| compound | case | functional | remark | (2-/0) CTL below the CBM [eV] | (2-/0) CTL above the VBM [eV] |
|---|---|---|---|---|---|
| oxygen interstitial in melt-quenched amorphous InGaZnO4 (3 K/ps) | at a site where it rests at charge 0 as a peroxide ion, with O bonded to In at 2.19 Å, In at 2.22 Å, Zn at 2.26 Å, and O bonded to Ga at 2.10 Å, Zn at 2.11 Å | HISS | a learned potential made the glass; not checked against measurements, and a related check on crystals missed; one site in one model | 1.63 | 2.03 |